Task: estimate the B3LYP-D4/C-PCM result for transition state 4 for HF2⁻-mediated In-O bond scission in InF2(H2O)-OIn(OH)2(H2O), a cluster model of In2O3, in aqueous solution (3 further explicit waters, etchant at 1 mol/L, a path on which the metal first binds the new group; at this point: In-O breaks).
Answer: In-O distance (bond to the leaving group) 2.847 Å and magnitude of the imaginary frequency 91 cm-1